Simulation summary

## the reaction CF2C(O)O* → CFC(O)O* + F* on Ir(111)
rev-vdW-DF2 results
C–F distance in the transition state, breaking bond: 1.74 Å
modulus of the imaginary harmonic frequency of the transition structure on a rigid slab: 226 cm^-1
net QTAIM charge on the adsorbate in the transition state: -0.84 e
ΔZPE‡ (forward): -0.03 eV